With r2SCAN meta-GGA, we obtain for an O atom (bonded to 2 In, 1 Ga and 1 Zn; to 1 In, 1 Ga and 1 Zn without the defect; 3.27 Å from the defect) at an O vacancy (charge 0; the missing O was bonded to 2 In and 2 Zn; nearest metals Zn at 1.6 Å, Zn at 1.7 Å, In at 2.0 Å, In at 2.3 Å and Ga at 3.3 Å) in amorphous In-Ga-Zn oxide (In:Ga:Zn = 5:1:3) (remark: such values missed their lab check; a learned potential made the glass; the structure isn't a minimum in HSE06; the sign means little, as η is near 1) a nuclear quadrupole coupling constant C_Q of ¹⁷O of 2.80 MHz and an EFG tensor asymmetry of 0.90.

Calculations on an O vacancy with added H near the interface of amorphous Al2O3 on monolayer MoS2 (1.5 Å into the amorphous Al2O3 from interface 1) with r2SCAN+rVV10 (remark: one site in one model; includes a wider rearrangement of the stack; a lower structure may be missing; not checked against measurements) yield an energy released on binding a free H atom, Fermi level at the conduction band minimum of monolayer MoS₂ of 2.48 eV.

Calculations on SiH4 adsorbed on Si-terminated tetragonal WSi2(112) precovered with 8.0 Cl per nm² (1.24 nm² cell) with RPBE//rev-vdW-DF2 (remark: the same calculation in rev-vdW-DF2 missed its lab check on clean surfaces; the surface itself rearranges; the layer rearranges into a lower form than its reference; may include a further rebuilding of the surface) yield a surface binding energy of the adsorbate, E_b (negative if bound) of 0.23 eV and a change in adsorption energy relative to the clean surface (positive = weaker binding) of 0.12 eV.

With B3LYP-D4/C-PCM, we obtain for the intermediate in the aqueous oxidation of the Si-H bond of Si(SiH3)2F-H (a cluster model of silicon) by ClO⁻ (3 further explicit waters, etchant at 1 mol/L, multistep oxidation; at this point: adduct) a Si–H distance to the leaving group of 1.487 Å, an interatomic distance between Si and O in the new bond of 1.941 Å and an angle between the newly bound group and the leaving group at the reaction center of 88 degrees.